half-Heusler RuZrTe
functional: RPA@r2SCAN
formation energy: -0.77 eV per atom

tetragonal Cs2SeI4 (space group I4/mmm)
functional: DFT-PBEsol
formation energy: -1.08 eV per atom

LaGaO2S (space group P4mm)
functional: SevenNet-l3i5+D3(BJ) (machine-learned potential)
formation energy: -2.36 eV per atom

monoclinic Na3Fr2BrCl4 (space group Cm)
functional: DFT-PBEsol
formation energy: -1.82 eV per atom